r²SCAN+SOC predicts that tetragonal BaCr2As2 [I4/mmm] has a magnetocrystalline anisotropy energy per unit volume of 0.69 MJ/m³ and an E_MCA of 0.24 meV per magnetic atom. r²SCAN+rVV10 predicts that monoclinic Sr2YZrAs4 [P2/m] has a rigidity modulus of 36.2 GPa, an elastic modulus (E) of 91.9 GPa, a ν of 0.27, a crystallographic density D_x of 5.21 g/cm³, a bulk modulus −V(∂P/∂V) of 66.8 GPa and a universal anisotropy factor A_U of 1.5. r²SCAN+rVV10 gives monoclinic BiXeF7 [P2_1/c] a calculated minimum direct band gap with spin-orbit coupling of 2.56 eV. r²SCAN+rVV10 predicts that orthorhombic NaInTe [Cmcm] has an average QTAIM charge of Na of 0.85 e, an average QTAIM charge of In of 0.26 e and an average QTAIM charge of Te of -1.11 e. r²SCAN predicts that tetragonal MnPd3 [I4/mmm] has a largest on-site spin moment (sphere-integrated) of 4.22 μB. Experimentally, MnPd3 (phase not stated) has an ordered moment of 4 μB (for Mn, neutron diffraction). r²SCAN predicts that Sr2Mg6In3 [P-62m] has a mean atoms-in-molecules (AIM) basin volume for Sr of 22.9 Å³, a mean atoms-in-molecules (AIM) basin volume for Mg of 15.4 Å³ and a mean atoms-in-molecules (AIM) basin volume for In of 58.6 Å³. r²SCAN predicts that Co2NiIrGa4 [R-3m] has a distance between the nearest cobalt and gallium atoms of 2.46 Å, a distance between the nearest nickel and gallium atoms of 2.48 Å and a distance between the nearest iridium and gallium atoms of 2.55 Å. r²SCAN+SOC gives monoclinic LiRhI4 [C2/m] a spin splitting ΔE_VB of 0.00 meV, a valence-band spin-splitting strength α_v of 0.00 eV Å, a conduction band spin-splitting energy of 0.00 meV and a conduction-band spin-splitting coefficient α of 0.00 eV Å. r²SCAN predicts that tetragonal La2CoPd3As4 [P-4m2] has an occupation n_4d per Pd atom of 9.2, a mean energy of the filled palladium 4d states measured from the Fermi level of -3.84 eV, an occupation n_4s per As atom of 1.6, a mean energy of the filled arsenic 4s states measured from the Fermi level of -11.58 eV, an occupation n_4p per As atom of 3.6 and a mean energy of the filled arsenic 4p states measured from the Fermi level of -3.92 eV. r²SCAN gives MgIn5 [Cmmm] a hyperbolic window width of 0.00 eV and an interband ε_2 averaged over 800–2500 nm of 92. r²SCAN+rVV10 gives Ca2LaBiN [P4/mmm] a B_0 of 66 GPa. r²SCAN gives orthorhombic ScIrAl [Pnma] a real permittivity ε′ at 633 nm of 6.0 and an Im(ε) at 633 nm of 21.